[HSE] tetragonal HfSiO4 in No. 141, Ni_Hf, charge -1, spin 3/2, about Cs symmetry, nucleus: Hf with 8 O at 2.10 to 2.29 Å, 3.5 Å from the atom with the most spin, mean of 2 alike (remark: hardly checked against measurements for such a metal; the isotropic part lacks core polarization): isotropic hyperfine coupling constant of ¹⁷⁷Hf = -2.60 MHz, ¹⁷⁷Hf dipolar HFC A_dip (A∥ = A_iso + 2A_dip) = 0.15 MHz
[HSE] monoclinic HfO2 in No. 14, (W_Hf + Zr_Hf) complex, charge 0, spin 1, about C1 symmetry, nucleus: Hf with 7 O at 2.04 to 2.25 Å, 3.41 Å from the atom with the most spin (remark: hardly checked against measurements for such a metal; the isotropic part lacks core polarization): isotropic hyperfine coupling constant of ¹⁷⁷Hf = 8.39 MHz, ¹⁷⁷Hf dipolar HFC A_dip (A∥ = A_iso + 2A_dip) = 0.29 MHz
[HSE] HfZrO4 in Pc, F on O's site next to Y on Hf's site, polar orthorhombic phase, Hf and Zr in alternate (001) planes, charge -1, spin 1/2, on the O site with 1 Hf and 2 Zr at a mean 2.11 Å, about C1 symmetry, nucleus: Hf with 7 O at 2.05 to 2.25 Å, 3.23 Å from the atom with the most spin (remark: hardly checked against measurements for such a metal; this charge is never the stable one; the isotropic part lacks core polarization): isotropic hyperfine coupling constant of ¹⁷⁷Hf = -8.11 MHz, ¹⁷⁷Hf dipolar HFC A_dip (A∥ = A_iso + 2A_dip) = 3.16 MHz
[r2SCAN on HSE06 geometries] beta-Ga2O3, (Fe_Ga + Hf_Ga) complex, charge +1, spin 5/2, on the Ga site with 6 O at a mean 2.00 Å and the Ga site with 6 O at a mean 2.00 Å, about C1 symmetry, nucleus: Hf with 6 O at 2.01 to 2.15 Å, part of the defect, 3.13 Å from the atom with the most spin (remark: hardly checked against measurements for such a metal; the isotropic part lacks core polarization): isotropic hyperfine coupling constant of ¹⁷⁷Hf = 1.72 MHz, ¹⁷⁷Hf dipolar HFC A_dip (A∥ = A_iso + 2A_dip) = 0.13 MHz
[PBEsol on HSE06 geometries] w-AlN, (Hf_Al + Si_Al) complex, charge +1, spin 1/2, about C1 symmetry, nucleus: Hf with 5 N at 2.02 to 2.76 Å, part of the defect and with the most spin (remark: hardly checked against measurements for such a metal; sensitive to the k-mesh; rough, as it's sensitive to the k-mesh; the orbital term is left out, and may be large; the isotropic part lacks core polarization): isotropic hyperfine coupling constant of ¹⁷⁷Hf = 34.4 MHz, ¹⁷⁷Hf dipolar HFC A_dip (A∥ = A_iso + 2A_dip) = -7.04 MHz
[r2SCAN on HSE06 geometries] monoclinic ZrO2 in No. 14, (Ge_Zr + Hf_Zr) complex, charge -1, spin 1/2, about C1 symmetry, nucleus: Hf with 7 O at 2.04 to 2.27 Å, part of the defect, 3.06 Å from the atom with the most spin (remark: this charge is never the stable one; the isotropic part lacks core polarization): isotropic hyperfine coupling constant of ¹⁷⁷Hf = 2.59 MHz, ¹⁷⁷Hf dipolar HFC A_dip (A∥ = A_iso + 2A_dip) = 0.44 MHz